Formula, Symmetry, Functional, Remark, Heat of formation [eV/atom], observed
Na3HF2, P-3m1, DFT-HSE06, -, -1.95, -
barium copper boride BaCu3B2, P6/mmm, PET-MAD-S 1.6 (machine-learned potential), -, 0.34, -
sodium lanthanum selenide NaLaSe2, P-3m1, WC, -, -1.72, -
ordered Cd0.5Zn0.5Te, P-4m2, MACE-MPA-0 (machine-learned potential), -, -0.48, -
barium cadmium fluoride BaCdF4, Cmc2_1, SevenNet-l3i5 (machine-learned potential), -, -3.06, -
Co-Cu compound CoCu5, Cmmm, vdW-DF-cx, doubtful: it includes the strain energy of another functional's geometry, 0.12, -
Co-Ni-Sn compound Co2NiSn3, C2/m, rVV10, doubtful: it includes the strain energy of another functional's geometry, 0.15, -
ordered Cd0.625Hg0.375S, P3m1, DFT-HSE06, -, -0.59, -
Ga2In5As2Sb5, R3m, revTPSS, doubtful: it includes the strain energy of another functional's geometry, -0.07, -
ordered Mg0.2Cd0.4Hg0.4S, Imm2, DFT-PBEsol, -, -0.62, -
MgAgAsO4, Cmcm, DFT (LDA), doubtful: it includes the strain energy of another functional's geometry, -1.74, -
Ba2CuO4, I4/mmm, SevenNet-l3i5 (machine-learned potential), -, -1.70, -
Ga6SbAs5, Cm, DFT-r2SCAN, -, -0.27, -
Nb-Pt compound NbPt, P4/mmm, RPA@r2SCAN, -, -0.69, -
HfPdAgGa, F-43m, MACE-MPA-0 (machine-learned potential), -, -0.40, -
potassium silver niobium oxide K2AgNbO4, I-4, DFT-r2SCAN, -, -2.00, -
MgZn2Se2Te, Cm, DFT-r2SCAN, -, -0.93, -
tungsten nitride WN2, P6_422, MACE-MPA-0 (machine-learned potential), -, -0.25, -
Ba2SiO4, Fddd, DFT-HSE06, -, -3.02, Ba2SiO4 (Pnma): formation enthalpy = -2287.8 kJ/mol (298 K)
ordered Zr0.5Ti0.5N, P-6m2, BLYP, doubtful: it includes the strain energy of another functional's geometry, -1.72, -
Ta3TiRh4, I4/mmm, r2SCAN+rVV10, doubtful: it includes the strain energy of another functional's geometry, -0.54, -
SnGe4C, I-4m2, DFT (LDA), -, 0.53, -
MgAl2GeN4, I-42m, DFT (LDA), -, -1.28, -
NaLuAs2O6, R3, GAM, doubtful: it includes the strain energy of another functional's geometry, -1.63, -
ordered Ta3Mo0.5W1.5, Amm2, PET-MAD-S 1.6 (machine-learned potential), -, -0.09, -
WTe3Se8, R-3m, r2SCAN+rVV10, -, -0.05, -
CsRbNaP, P63mc, DFT-PBEsol, -, -0.24, -
Ca-Mg compound Ca5Mg, P-62m, DFT-HSE06, doubtful: it includes the strain energy of another functional's geometry, 0.04, -
potassium titanium fluoride KTiF5, Immm, r2SCAN+D3(BJ)-ATM, -, -3.56, -
Hf-Zr-Pb compound HfZrPb, P4/nmm, DFT-PBEsol, -, -0.19, -
La-Rh-Al compound LaRhAl5, P4/mmm, DFT-PBEsol, -, -0.56, -
Pt-Ag compound Pt5Ag4, I4/mmm, DFT (LDA), doubtful: it includes the strain energy of another functional's geometry, 0.05, -